Computed values

Crystal  Symmetry  Case  Functional  Remark  Result
TaW2MoCo2  Fmm2, No. 42  cell parameters taken from TaNb2MoCo2  r²SCAN  -  average DOS within approximately ±0.2 eV of the Fermi level 0.851 states/eV per atom; intraband plasma frequency ωp (isotropic average) 2.809 eV; orientationally averaged ρλ figure of merit 15.64 10⁻¹⁶ Ω m²
NiAl7  Fm-3m, No. 225  cell parameters taken from TiAl7  vdW-DF-C09  doubtful: the k-mesh, or the interpolation on it, may be too coarse  average DOS within approximately ±0.2 eV of the Fermi level 0.491 states/eV per atom
IrPtNiSi3  R3m  -  LDA  -  average DOS within approximately ±0.2 eV of the Fermi level 0.486 states/eV per atom
Ti3CuN  P6_3/mmc, No. 194  cell parameters taken from Ti3AuN  HSE06  -  average DOS within approximately ±0.2 eV of the Fermi level 0.522 states/eV per atom